- gamma-Ge3N4 [Fd-3m]: r²SCAN shifted to the HSE06 gap direct absorption edge (α = 10 μm⁻¹) 4.85 eV, optical absorption coefficient for vertical transitions at a wavelength of 589 nm 0.00 per μm, theoretical maximum power conversion efficiency of a 0.5 μm thick solar cell from direct absorption 0.2 %
- Cs4PbU3O12 [Im-3m, cubic]: r²SCAN shifted to the HSE06 gap with spin–orbit coupling direct absorption edge (α = 10 μm⁻¹) 3.94 eV, optical absorption coefficient for vertical transitions at a wavelength of 589 nm 0.00 per μm, theoretical maximum power conversion efficiency of a 0.5 μm thick solar cell from direct absorption 1.5 %
- Ga2SiF6 [Fm-3m, cubic]: r²SCAN shifted to the HSE06 gap direct absorption edge (α = 10 μm⁻¹) 5.55 eV, optical absorption coefficient for vertical transitions at a wavelength of 589 nm 0.00 per μm, theoretical maximum power conversion efficiency of a 0.5 μm thick solar cell from direct absorption 0.0 %
- SrV3O9 [C2221, orthorhombic]: r²SCAN shifted to the HSE06 gap direct absorption edge (α = 10 μm⁻¹) 1.65 eV, theoretical maximum power conversion efficiency of a 0.5 μm thick solar cell from direct absorption 26.1 %
- TiV2O7 [Pa-3, cubic]: r²SCAN shifted to the HSE06 gap direct absorption edge (α = 10 μm⁻¹) 3.86 eV, optical absorption coefficient for vertical transitions at a wavelength of 589 nm 0.00 per μm, theoretical maximum power conversion efficiency of a 0.5 μm thick solar cell from direct absorption 1.0 %
- Cs2RbRhCl6 [Fm-3m, cubic]: r²SCAN+rVV10 shifted to the HSE06 gap direct absorption edge (α = 10 μm⁻¹) 5.13 eV, optical absorption coefficient for vertical transitions at a wavelength of 589 nm 0.00 per μm, theoretical maximum power conversion efficiency of a 0.5 μm thick solar cell from direct absorption 0.2 %
- BaNdFe2O5 [P4/mmm, tetragonal]: r²SCAN+U shifted to the HSE06 gap direct absorption edge (α = 10 μm⁻¹) 1.62 eV
- LiMnIrH6 [F-43m, cubic]: r²SCAN shifted to the HSE06 gap direct absorption edge (α = 10 μm⁻¹) 4.60 eV, optical absorption coefficient for vertical transitions at a wavelength of 589 nm 0.00 per μm, theoretical maximum power conversion efficiency of a 0.5 μm thick solar cell from direct absorption 0.0 %
- cubic lanthanum oxyfluoride [F-43m, cubic]: r²SCAN shifted to the HSE06 gap direct absorption edge (α = 10 μm⁻¹) 6.73 eV, optical absorption coefficient for vertical transitions at a wavelength of 589 nm 0.00 per μm, theoretical maximum power conversion efficiency of a 0.5 μm thick solar cell from direct absorption 0.0 %
- Ba2BiPaO6 [Fm-3m]: r²SCAN shifted to the HSE06 gap direct absorption edge (α = 10 μm⁻¹) 4.78 eV, optical absorption coefficient for vertical transitions at a wavelength of 589 nm 0.00 per μm, theoretical maximum power conversion efficiency of a 0.5 μm thick solar cell from direct absorption 0.0 %
- Ag2Be2F7 [C2/m, monoclinic]: r²SCAN shifted to the HSE06 gap direct absorption edge (α = 10 μm⁻¹) 0.74 eV, theoretical maximum power conversion efficiency of a 0.5 μm thick solar cell from direct absorption 20.4 %
- Cd4Al6O12Te [I-43m]: r²SCAN shifted to the HSE06 gap direct absorption edge (α = 10 μm⁻¹) 4.54 eV, optical absorption coefficient for vertical transitions at a wavelength of 589 nm 0.00 per μm, theoretical maximum power conversion efficiency of a 0.5 μm thick solar cell from direct absorption 0.1 %
- CsRbMnF6 [F-43m, cubic]: r²SCAN+U shifted to the HSE06 gap direct absorption edge (α = 10 μm⁻¹) 6.58 eV, optical absorption coefficient for vertical transitions at a wavelength of 589 nm 0.00 per μm, theoretical maximum power conversion efficiency of a 0.5 μm thick solar cell from direct absorption 0.0 %
- Sr2YTaO6 [Fm-3m]: r²SCAN shifted to the HSE06 gap direct absorption edge (α = 10 μm⁻¹) 5.70 eV, optical absorption coefficient for vertical transitions at a wavelength of 589 nm 0.00 per μm, theoretical maximum power conversion efficiency of a 0.5 μm thick solar cell from direct absorption 0.0 %
- Fe3B7O13I [F-43c]: r²SCAN+U shifted to the HSE06 gap direct absorption edge (α = 10 μm⁻¹) 4.99 eV, optical absorption coefficient for vertical transitions at a wavelength of 589 nm 0.00 per μm, theoretical maximum power conversion efficiency of a 0.5 μm thick solar cell from direct absorption 0.0 %
- Hg3(PO4)Cl [P213, cubic]: r²SCAN shifted to the HSE06 gap direct absorption edge (α = 10 μm⁻¹) 3.76 eV, optical absorption coefficient for vertical transitions at a wavelength of 589 nm 0.00 per μm, theoretical maximum power conversion efficiency of a 0.5 μm thick solar cell from direct absorption 0.5 %
- Tl2TcCl6 [Fm-3m, cubic]: r²SCAN+rVV10 shifted to the HSE06 gap direct absorption edge (α = 10 μm⁻¹) 3.18 eV, optical absorption coefficient for vertical transitions at a wavelength of 589 nm 0.00 per μm, theoretical maximum power conversion efficiency of a 0.5 μm thick solar cell from direct absorption 2.7 %
- EuAlF6 [Fm-3m]: r²SCAN shifted to the HSE06 gap direct absorption edge (α = 10 μm⁻¹) 11.84 eV, optical absorption coefficient for vertical transitions at a wavelength of 589 nm 0.00 per μm, theoretical maximum power conversion efficiency of a 0.5 μm thick solar cell from direct absorption 0.0 %
- K6PbI8 [Fm-3m, cubic]: r²SCAN+rVV10 shifted to the HSE06 gap direct absorption edge (α = 10 μm⁻¹) 4.41 eV, optical absorption coefficient for vertical transitions at a wavelength of 589 nm 0.00 per μm, theoretical maximum power conversion efficiency of a 0.5 μm thick solar cell from direct absorption 0.0 %
- LiTaF6 [Fm-3m]: r²SCAN shifted to the HSE06 gap direct absorption edge (α = 10 μm⁻¹) 9.02 eV, optical absorption coefficient for vertical transitions at a wavelength of 589 nm 0.00 per μm, theoretical maximum power conversion efficiency of a 0.5 μm thick solar cell from direct absorption 0.0 %
- Mg2HfO4 [Fd-3m, cubic]: r²SCAN shifted to the HSE06 gap direct absorption edge (α = 10 μm⁻¹) 7.25 eV, optical absorption coefficient for vertical transitions at a wavelength of 589 nm 0.00 per μm, theoretical maximum power conversion efficiency of a 0.5 μm thick solar cell from direct absorption 0.0 %
- La2Pu2O7 [Fd-3m, cubic]: r²SCAN shifted to the HSE06 gap direct absorption edge (α = 10 μm⁻¹) 3.53 eV, optical absorption coefficient for vertical transitions at a wavelength of 589 nm 0.00 per μm, theoretical maximum power conversion efficiency of a 0.5 μm thick solar cell from direct absorption 3.7 %
- Fr2YInI6 [Fm-3m, cubic]: r²SCAN+rVV10 shifted to the HSE06 gap direct absorption edge (α = 10 μm⁻¹) 3.79 eV, optical absorption coefficient for vertical transitions at a wavelength of 589 nm 0.00 per μm, theoretical maximum power conversion efficiency of a 0.5 μm thick solar cell from direct absorption 3.6 %
- Np(BH4)3 [Fm-3c, cubic]: r²SCAN shifted to the HSE06 gap direct absorption edge (α = 10 μm⁻¹) 3.59 eV, optical absorption coefficient for vertical transitions at a wavelength of 589 nm 0.00 per μm, theoretical maximum power conversion efficiency of a 0.5 μm thick solar cell from direct absorption 1.2 %
- Na6TiI8 [R-3m, rhombohedral]: r²SCAN+U+rVV10 shifted to the HSE06 gap direct absorption edge (α = 10 μm⁻¹) 5.16 eV, optical absorption coefficient for vertical transitions at a wavelength of 589 nm 0.00 per μm, theoretical maximum power conversion efficiency of a 0.5 μm thick solar cell from direct absorption 0.6 %
- Ra2EuNbO6 [Fm-3m, cubic]: r²SCAN shifted to the HSE06 gap direct absorption edge (α = 10 μm⁻¹) 3.71 eV, optical absorption coefficient for vertical transitions at a wavelength of 589 nm 0.00 per μm, theoretical maximum power conversion efficiency of a 0.5 μm thick solar cell from direct absorption 0.5 %
- Pr3Sb5O12 [I-43m, cubic]: r²SCAN shifted to the HSE06 gap direct absorption edge (α = 10 μm⁻¹) 4.30 eV, optical absorption coefficient for vertical transitions at a wavelength of 589 nm 0.00 per μm, theoretical maximum power conversion efficiency of a 0.5 μm thick solar cell from direct absorption 0.0 %
- EuCrGeO5 [Pbam]: r²SCAN+U shifted to the HSE06 gap direct absorption edge (α = 10 μm⁻¹) 1.83 eV, optical absorption coefficient for vertical transitions at a wavelength of 589 nm 42 per μm, theoretical maximum power conversion efficiency of a 0.5 μm thick solar cell from direct absorption 25.7 %
- FeAt2 [Ibam, orthorhombic]: r²SCAN+rVV10 shifted to the HSE06 gap direct absorption edge (α = 10 μm⁻¹) 1.99 eV, theoretical maximum power conversion efficiency of a 0.5 μm thick solar cell from direct absorption 24.9 %
- Rb3BiSe3 [P213, cubic]: r²SCAN+rVV10 shifted to the HSE06 gap direct absorption edge (α = 10 μm⁻¹) 3.00 eV, optical absorption coefficient for vertical transitions at a wavelength of 589 nm 0.00 per μm, theoretical maximum power conversion efficiency of a 0.5 μm thick solar cell from direct absorption 5.8 %
- PbSn3Cl8 [Pm-3m, cubic]: r²SCAN+rVV10 shifted to the HSE06 gap direct absorption edge (α = 10 μm⁻¹) 4.55 eV, optical absorption coefficient for vertical transitions at a wavelength of 589 nm 0.00 per μm, theoretical maximum power conversion efficiency of a 0.5 μm thick solar cell from direct absorption 0.0 %
- LiSr4B3N6 [Im-3m, cubic]: r²SCAN shifted to the HSE06 gap direct absorption edge (α = 10 μm⁻¹) 4.73 eV, optical absorption coefficient for vertical transitions at a wavelength of 589 nm 0.00 per μm, theoretical maximum power conversion efficiency of a 0.5 μm thick solar cell from direct absorption 0.0 %